Q: What does M06-SX give for 1T-PtS2 (1.5 GPa)?
A: The calculated band-gap energy is 0.99 eV.
When PtS2 (P-3m1) at ambient pressure is measured, the band gap is 0.95 eV (layer-type structure).

Q: What does r²SCAN give for Ag2KRbSe2 in P4mm?
A: The frequency of the lowest Γ-point optical mode (negative values denote imaginary frequencies) is 36.49 cm-1.